Simulation summary

CH$_2$* decomposition to CH* + H* on the Si termination of C49-TiSi$_2$(021) in the a < c < b cell setting
functional: optB88-vdW//rev-vdW-DF2
remark: not checked against measurements
energy of reaction with all species adsorbed separately: -0.29 eV